{"compound": "tetragonal Pt8SiGe3", "space_group": "P4/mmm", "method": "r²SCAN+D3(BJ)-ATM", "E_form [eV/atom]": -0.52}